DFT results

Within r2SCAN, NpNi₂BN [Cmcm, no. 63] (remark: the magnetic order is undecided) is found to have a net moment of 0.73 μB/atom.
TlCu₂Se₂ (thallium copper selenide) [I4/mmm, no. 139] was studied in PBE, where its density equals 7.43 g/cm³, its energy above competing phases equals -36 meV/atom, its cohesive energy equals 3.11 eV/atom and its states at Fermi level equals 0.46 per eV per atom.
Within r2SCAN, Er2Ru2Tl [Cmmm] is found to have a volume of 22.4 Å³/atom.
Within VASP (PBEsol), H in Ti-doped Ir (100 ppm Ti, 500 °C) is found to have a migration barrier of 0.513 eV, a trap's binding energy of 0.123 eV, a log10 of the apparent Sieverts' constant in mol/(m³ Pa^½) of -5.53 and a log10 of the permeability in mol/(m s Pa^½) of -15.40.
The (0001) surface plane of Na-Li-Pt-Al compound NaLiPt₂Al₂ [P3̄m1, no. 164] (differently terminated) was studied in r2SCAN+rVV10, where its surface energy equals 0.82 J/m2.
Within VASP (PBEsol with hybrid band edges), GaAs with Zn impurities at 10^17.9 cm⁻³, grown at 750 °C under conditions corresponding to 1 on a scale from anion-poor (0) to anion-rich (1) is found to have a log10 of the holes per cm³ of 17.77, an acceptor level of 0.0223 eV and a supersaturation of -0.799 eV.
Cd knocked out of GaN at −2% strain was studied in PBEsol with the dimer method, where its barrier against return equals 0.441 eV.
Within Quantum ESPRESSO (PBE, equivalent core), the F–Si(O)–NH–Si–H surface dimer is found to have a O 1s shift of -1.04 eV, a Si 2p shift of the left atom of 2.23 eV and a Si 2p shift of the right atom of 0.91 eV.